Compound & Symmetry & System & Method & Result \\
\hline
trigonal lead diselenide & P-3m1 & - & vdW-DF3-opt2 & volume per atom 26 Å3/atom \\
orthorhombic Ge4Sc2Ti3 & Pnma & (001) slab & r2SCAN & γ_surf 1.7 J m-2 \\
orthorhombic NY2Zr & Immm & (105) slab & r2SCAN+rVV10 & γ_surf 1.4 J m-2 \\
orthorhombic AlHf23N12 & Pmm2 & - & PBEsol & net spin moment 0.0 μB/atom \\